DFT results

crystal	space group	system	theory	result
CrV2NbN4	Cmmm	-	DFT-PBEsol	volume 9.0 Å³/atom
PbGe9	I-4m2	+1% biaxial strain in the (100) plane, other dimensions held	DFT-PBEsol	density of states within about 0.2 eV of the Fermi level 0.104 states/eV per atom; energy relative to the unstrained cell 1.767 meV/atom; mean in-plane stress, positive in tension 1.320 GPa
36H-SiC	-	-2.25% biaxial strain in the (0001) plane	DFT-PBEsol	energy relative to the unstrained cell 20.47 meV/atom; mean in-plane stress, positive in tension -14.69 GPa
LiLa2NbO6	P21/c	-	DFT-HSE06	calculated band gap 5.09 eV